Simulation summary

S adsorbed on clean Ni(100), coverage 16.7 nm⁻² (in-plane supercell area: 0.96 nm2) was studied in r2SCAN+rVV10 (remark: a rebuilt layer, which a real surface needn't reach; from a provisional projection; its electronic state is in doubt), where its ⟨ICOHP⟩ of intact Ni–Ni back bonds prior to surface modification (lifted surface Ni bearing 4 added S) equals -1.32 eV and its mean ICOHP of the surviving back bonds to nickel after modification, for a lifted surface nickel atom bonded to 4 of the added sulfur atoms equals -0.61 eV. Within r2SCAN+rVV10, initially bare NiAl(110), after adsorbing 26.0 O per nm² (0.92 nm² cell) (remark: a rebuilt layer, which a real surface needn't reach; from a provisional projection) is found to have a ⟨ICOHP⟩ of intact Al–Ni back bonds before modification (lifted surface Al bearing 3 added O) of -1.35 eV and a mean ICOHP of unbroken Al–Ni backbonds after surface modification (lifted surface Al bound to 3 added O) of -1.27 eV.